Calculated properties

r2SCAN run on NiZrTe2 (P3m1) finished: shear modulus G = 39 GPa, Young's modulus E = 102 GPa
r²SCAN+rVV10 run on CsAg₂I₃ (Cmcm) finished: shear modulus G = 6 GPa, Young's modulus E = 15 GPa
r²SCAN+rVV10 run on Cs₂PtTe₂S (C2/m) finished: shear modulus G = 6 GPa, Young's modulus E = 17 GPa
r2SCAN run on TiNi₃ (P6₃/mmc) finished: shear modulus G = 106 GPa, Young's modulus E = 274 GPa
r²SCAN+U run on Na₂Ni₂C₆O₁₅ (R3̄c) finished: shear modulus G = 11 GPa, Young's modulus E = 31 GPa
r²SCAN+U run on LiNi4O8 (C2/m) finished: shear modulus G = 46 GPa, Young's modulus E = 115 GPa
r²SCAN+U run on Ti₁₁SiO₂₄ (C2) finished: shear modulus G = 68 GPa, Young's modulus E = 182 GPa
r2SCAN run on CaSiF6 (P-31c) finished: shear modulus G = 20 GPa, Young's modulus E = 46 GPa
LDA run on CoPdSn₂Te₂ (P2₁/c) finished: shear modulus G = 42 GPa, Young's modulus E = 112 GPa
r²SCAN+rVV10 run on Y₂Te₅O₁₃ (P1̄) finished: shear modulus G = 32 GPa, Young's modulus E = 79 GPa
r2SCAN run on NaLaTa₂O₇ (Imma) finished: shear modulus G = 105 GPa, Young's modulus E = 259 GPa
r²SCAN+D4 run on Ga₂GeS₂ (P3̄m1) finished: shear modulus G = 24 GPa, Young's modulus E = 59 GPa
r2SCAN run on MgTi₄C₂N₃ (Immm) finished: shear modulus G = 204 GPa, Young's modulus E = 483 GPa
r2SCAN run on Pt2InSb (P-6m2) finished: shear modulus G = 46 GPa, Young's modulus E = 125 GPa
r2SCAN run on Co₂₀B₇ (I4) finished: shear modulus G = 109 GPa, Young's modulus E = 285 GPa
r²SCAN+rVV10 run on AgAlSiTe₄ (I4̄) finished: shear modulus G = 15 GPa, Young's modulus E = 40 GPa